Simulation summary

With HSE06 hybrid DFT, we obtain for an O-site vacancy (V_O) in sinoite (disilicon dinitride oxide) (charge -1, spin 1/2, about C1 symmetry, nucleus: Si with 1 O at 1.63 Å and 3 N at 1.72 to 1.74 Å, 4.85 Å from the atom with the most spin) (remark: the isotropic part lacks core polarization) an isotropic ²⁹Si hyperfine coupling a of -49.6 MHz and an axial ²⁹Si hyperfine coupling b (A∥ = a + 2b) of -1.91 MHz.

With LAK on r²SCAN geometries, we obtain for an In atom (with a share of the trapped electrons; neighbours O at 2.11, 2.13 and 2.31 Å; nearest metal In at 2.95 Å; 3.27 Å from the defect) at interstitial H (charge -1; as a hydroxyl; nearest metals In at 2.4 Å, In at 2.6 Å, Zn at 2.6 Å, In at 2.6 Å and In at 3.3 Å) in amorphous 2:1:1 indium-gallium-zinc oxide (remark: such values missed their lab check, which had only other elements; a learned potential made the glass; it may ionize in a larger cell; metals trap two of the electrons, and in HSE06 such forms are almost never as stable as charge +1) a quadrupole coupling C_Q of ¹¹⁵In of 298 MHz and a field-gradient asymmetry η of 0.60.

With harmonic transition-state theory on RPBE//rev-vdW-DF2, we obtain for the reaction (Cp)* → cyclo[CCHCHCHCH]* + H* on Si-terminated TiSi(210) (axes b < c < a) a log10 of the forward rate constant in s⁻¹ (200 °C) of -3.8, a log10 of the forward rate constant in s⁻¹ (300 °C) of -0.9, a log10 of the forward rate constant in s⁻¹ (400 °C) of 1.1 and a log10 of the backward rate constant in s⁻¹ (300 °C, per site at unit coverages) of 1.2.

With r2SCAN meta-GGA, we obtain for the 180° (100) domain wall of tetragonal BaTiO₃ (out-of-plane-polarized, biaxial in-plane strain ε_∥ = -0.5%) (remark: not checked against measurements; the domains themselves are metastable; the step's two ends differ) a barrier for the whole wall to move one step of 61.2 mJ/m².

Calculations on nickel monoaluminide in Pm3̄m (under equibiaxial tensile strain in the (111) plane, relaxed along the normal) with r2SCAN meta-GGA (remark: past the first instability in r2SCAN) yield a lowest phonon frequency (over a small supercell's wavevectors without the translations, negative if imaginary, at 10% biaxial strain) of -1.56 THz and a lowest phonon frequency (over a small supercell's wavevectors without the translations, negative if imaginary, at 16% biaxial strain) of -2.95 THz.

Calculations on PdIn in Pm-3m (r2SCAN structure) with PBEsol + Boltzmann transport with a constant mean free path (remark: the same calculation in r2SCAN missed its lab check) yield an apparent carrier density from the size of the mean Hall coefficient at 295 K of 13.4 ×10²² cm⁻³ and a Hall mobility at 295 K per nm of mean free path of 0.522 cm²/(V s).

Calculations on the gas-phase dissociative electron attachment e⁻ + AlCl(NEtMe) → AlCl⁻ + NEtMe with r²SCAN-D4//ωB97X-D3(BJ) (remark: not checked against measurements) yield a thermochemical threshold energy at 0 K of 1.68 eV.

With transition-state theory on rev-vdW-DF2//r²SCAN+rVV10, we obtain for the reaction [C5H7O2]* + Ru(EtCp)2 → EtCp* + [C5H7O2]Ru(EtCp)* (Ru(EtCp)2 = bis(ethylcyclopentadienyl)ruthenium) at a full inhibitor layer of acetylacetone (enol) (bound by Hacac + OH* → C5H7O2* + H2O; 3.6 per nm²), less one molecule per cell, on amorphous Al₂O₃ surface bearing 7.2 OH groups per nm² (at a gas pressure of 10 Pa, in a 1.11 nm² simulation cell) (remark: not checked against measurements; from a constrained structure, not a true saddle; one patch of a glass that a learned potential made; the final products' energy is unknown; the slab has a lower form; with estimated vibrations) a log10 of the net rate per site in s⁻¹, ignoring competing reactions (150 °C) of -69.0, a log10 of the net rate per site in s⁻¹, ignoring competing reactions (250 °C) of -56.3 and a log10 of the net rate per site in s⁻¹, ignoring competing reactions (350 °C) of -47.7.